Simulation summary

amorphous Si3N4 with surface densities of 4.3 NH2 and 4.3 NH per nm², Si3H8 adsorbed, 1.16 nm² cell, gas at 10 Pa | transition-state theory on HSE06-D3(BJ)//r2SCAN+rVV10 (remark: not checked against measurements; one patch of a glass that a learned potential made; the slab has a lower form) | log10 of the equilibrium fractional coverage by the intact molecule at 250 °C, ignoring reactions -6.1